Simulation summary

Calculations on C5H8F4N2O (C2/c) (+1.5% biaxial strain in the (001) plane) with r2SCAN+rVV10 yield a mean electron effective mass of 2.64 electron masses.

Calculations on CsKNaP (cesium potassium sodium phosphide) (P-3m1, trigonal) with GGA-PBEsol yield a mean electron effective mass of 0.15 electron masses.